Calculated properties

We ran G0W0 from r2SCAN on zircon-type LuVO4 (I41/amd) and found that its computed difference between the direct and fundamental G0W0 band gaps without excitonic effects is 0.00 eV.
We ran G0W0 from r2SCAN on AgAlO2 (Pna21) and found that its computed difference between the direct and fundamental G0W0 band gaps without excitonic effects is 0.28 eV.
We ran G0W0 from r2SCAN on Zn3WN4 (Pmn21) and found that its computed difference between the direct and fundamental G0W0 band gaps without excitonic effects is 0.25 eV.
When ordered Hf0.25Zr0.75O2 (P1) is calculated with G0W0 from r2SCAN, the computed difference between the direct and fundamental G0W0 band gaps without excitonic effects is 0.22 eV.
We ran G0W0 from r2SCAN on Sr2PbO4 (Pbam) and found that its computed difference between the direct and fundamental G0W0 band gaps without excitonic effects is 0.09 eV.
We ran G0W0 from r2SCAN on corundum-type Mg4Ta2O9 (P-3c1) and found that its computed difference between the direct and fundamental G0W0 band gaps without excitonic effects is 0.00 eV.
When Ca11Al14O32 (C2) is calculated with G0W0 from r2SCAN, the computed difference between the direct and fundamental G0W0 band gaps without excitonic effects is 0.00 eV.
When Rb2CdO2 (Pbcn) is calculated with G0W0 from r2SCAN, the computed difference between the direct and fundamental G0W0 band gaps without excitonic effects is 0.05 eV.
When Li2ZnSnS4 (Pc) is calculated with G0W0 from r2SCAN, the computed difference between the direct and fundamental G0W0 band gaps without excitonic effects is 0.00 eV.
When Lu2O2(O2) (C2/m) is calculated with G0W0 from r2SCAN, the computed difference between the direct and fundamental G0W0 band gaps without excitonic effects is 0.10 eV.
We ran G0W0 from r2SCAN on xenotime-type LuPO4 and found that its computed difference between the direct and fundamental G0W0 band gaps without excitonic effects is 0.00 eV.
When KMo2SbO8 (P-1) is calculated with G0W0 from r2SCAN, the computed difference between the direct and fundamental G0W0 band gaps without excitonic effects is 0.04 eV.